Within r²SCAN+rVV10, one HCl molecule in reduced-density amorphous SiO2 (at the saddle point of the hop through one cell's limiting aperture, a ring window of 8 Si and 8 O atoms, centered 2.35 Å from the closest atom of the undeformed glass, nearest contact H–O 1.83 Å) (remark: the glass is a bond-switching model; the top is approximate, as no saddle converged) is found to have a Bader charge of the molecule of 0.01 e, a bond length in the molecule of 1.291 Å, a largest displacement of an atom of the glass of 0.44 Å and a strain energy of the glass of 0.50 eV.